Calculations on CoCu6 in R-3m with r2SCAN meta-GGA yield a heat of formation of 0.04 eV/atom.